DFT results

- amorphous oxide of indium, magnesium and zinc, metal atomic ratio 3:1:2: DD-PBE0 (remark: a learned potential made the glass; not checked against measurements) high-frequency dielectric constant 3.78